Within TASK, a (100) slab of Ga5InN6 (C2, No. 5) (4.9 Å film) is found to have an electron affinity of 3.52 eV.

A (010) slab of Nb2Fe2O7 (C2/m, No. 12) (12.1 Å film) was studied in HSEsol (remark: doubtful: this k-mesh is coarse for a metal), where its electron affinity equals 3.56 eV.

A (10-11)-oriented film of SiO2 (about 14 Å thick) was studied in PBEsol, where its electron affinity equals 4.75 eV.

Within LDA, an isolated sheet of ordered GaSe0.5S0.5 (Pmn21, No. 31) (1 layer) is found to have an electron affinity of 3.95 eV.

Within PBEsol, a (101) slab of ZnBaSe2 (P42/m, No. 84) (8.5 Å film) is found to have an electron affinity of 3.12 eV.

A neutral oxygen vacancy (6-fold site) in a sheet of H2Cd2O3 (28-atom cell) was studied in BLYP, where its electron affinity equals 1.58 eV.

An isolated sheet of AlCdCl4 (P-1, No. 2) (1 layer) was studied in HSE06+D3, where its electron affinity equals 3.05 eV.

Within r²SCAN+rVV10, an isolated sheet of SnNaBr3 (Cmc21, No. 36) (1 layer) is found to have an electron affinity of 3.82 eV.

The (010) surface of GaAl4P4As (Cm) (3.9 Å film) was studied in PBEsol, where its electron affinity equals 3.84 eV.

The (100) surface of HgS (P42/mnm) (14.3 Å film) was studied in HSEsol+SOC, where its electron affinity equals 5.07 eV.

Within HISS, a (100) slab of ZnLiRbO2 (I-4m2, No. 119) (5.2 Å film) is found to have an electron affinity of 1.91 eV.

Within SOGGA, a (100) slab of ordered Ga0.6Al0.4Sb (C2, No. 5) (9.7 Å film) is found to have an electron affinity of 4.12 eV.

A sheet of ZrPtSe4 (C2/m) (1 layer) was studied in r²SCAN+rVV10+SOC, where its electron affinity equals 4.67 eV.

Within PBEsol, a (110) slab of SnTi2Ca2O8 (C2/m, No. 12) (15.8 Å film) is found to have an electron affinity of 3.17 eV.

Within PBEsol, an isolated sheet of ordered UO2Br0.5Cl0.5 is found to have an electron affinity of 5.61 eV.

Within LDA, neutral tin on the selenium site (next to 1 Sn and 2 Te) in a sheet of Sn2TeSe6 (27-atom cell) (remark: doubtful) is found to have an electron affinity of 4.93 eV.

Within r²SCAN, a (11-20) slab of ordered Mg0.4Cd0.6S0.2Se0.8 (R3m, No. 160) (8.4 Å film) is found to have an electron affinity of 3.85 eV.

Within HSE06, a (010) slab of CdBeSe2 (Pmc21, No. 26) (7.0 Å film) is found to have an electron affinity of 3.17 eV.

Within HSE06, the (11-20) surface of YH2Cl (P6/mmm) (3.8 Å film) is found to have an electron affinity of 2.81 eV.

An isolated sheet of SnZrS4 (Cm, No. 8) (1 layer) was studied in HSE06+D3, where its electron affinity equals 6.05 eV.

Within HISS, a (100) slab of ordered Mg0.5Cd0.5S (P-4m2, No. 115) (6.1 Å film) is found to have an electron affinity of 3.22 eV.

Within r²SCAN, a (11-20) slab of Zn2MgP2 (P-3m1, No. 164) (9.8 Å film) is found to have an electron affinity of 3.80 eV.

Within HSE12s, a (010) slab of Nb2Te3 (P21/m, No. 11) (3.6 Å film) (remark: doubtful: this k-mesh is coarse for a metal) is found to have an electron affinity of 4.50 eV.

Within r²SCAN, a (100) slab of PbLi2GeSe4 (I-42m, No. 121) (6.8 Å film) is found to have an electron affinity of 4.24 eV.

A (010) slab of HgSr2AsSb (Cmc21, No. 36) (16.7 Å film) was studied in r²SCAN, where its electron affinity equals 2.21 eV.

A sheet of Mo2Se3Te (Pm) (1 layer) was studied in HSE06+D3(BJ) (remark: doubtful), where its electron affinity equals 5.19 eV.

A (001) slab of LiO2 (Pbca, No. 61) (11.0 Å film) was studied in r²SCAN, where its electron affinity equals 4.68 eV.

A (100) slab of CdCaBaAs2 (Cmc21, No. 36) (8.8 Å film) was studied in r²SCAN, where its electron affinity equals 2.80 eV.

Within r²SCAN+D3(BJ), an isolated sheet of ZrS3 (P21/m, No. 11) (2 layers) is found to have an electron affinity of 4.80 eV.

A neutral tellurium vacancy in a sheet of SiBiTe3 (30-atom cell) was studied in HSE06, where its electron affinity equals 4.08 eV.

Within LDA, a (001) slab of Ti2GeO6 (C2/c, No. 15) (10.1 Å film) is found to have an electron affinity of 4.90 eV.

A (100) slab of Si2CGe (C2, No. 5) (17.2 Å film) was studied in rMS-RPBEl, where its electron affinity equals 4.51 eV.